Compound, System, Method, Remark, Br kinetic energy after reflection [eV], Reflected Br energy as a percentage of its incident energy [%]
bare monoclinic HfO2(-111), "one impact of a neutral 25 eV Br atom, incident along the normal, aimed at a point 0.1 Å from the highest Hf atom, on a line that passes 1.69 Å from O at the top and 0.10 Å from Hf 0.9 Å below the top, slab at 0 K", RPBE molecular dynamics, "not checked against measurements; one trajectory, not a mean", 3.90, 15.6